## Si on Hf's site near the interface of monoclinic HfO2(001) on amorphous SiO2, 0.4 Å into the monoclinic HfO2 from interface 2, at a site bonded to 7 O
TASK results
remark: one site in one model; a metastable level in HSE06; includes a wider rearrangement of the stack; the same calculation in HSE06 missed its lab check
height of the +1/0 charge-state transition level above the valence band maximum of monoclinic HfO2: 0.16 eV
height of the 0/-1 charge-state transition level above the valence band maximum of monoclinic HfO2: 5.44 eV